DFT results

formula; system; theory; remark; C 1s BE (vs. E_vac of the adsorbate-free surface, one-point calibration to experiment) [eV]
α-cristobalite SiO2(101) surface with 4.9 Si-CH3 groups per nm²; "C atom (in CO; bonded to O, and to C and Si of the surface) of reacted CO (turned into C2H3O (with CH3 from the slab, on Si)), adsorbed at an areal density of 0.61/nm²"; PBEsol ΔSCF on r2SCAN+rVV10 geometries; "its lab check passed, but had no case like this; other products may be lower; less sure, as electrons probably drifted into a level that the hole pulls down"; 291.84